According to MACE-MPA-0 (machine-learned potential), Sr₂BaBN₃ [P4/mmm] has a formation energy from the elements of -0.90 eV atom⁻¹.

At the HSE06 level, CuPbGeAs3 [P1] shows a formation energy from the elements of 0.00 eV atom⁻¹.

At the HSE06 level, Zr₄N [Pm3̄m] (remark: doubtful: it includes the strain energy of another functional's geometry) shows a formation energy from the elements of -0.75 eV atom⁻¹.

According to r²SCAN, Mo₃RhPt₂ [P4/mmm] has a formation energy from the elements of -0.26 eV atom⁻¹.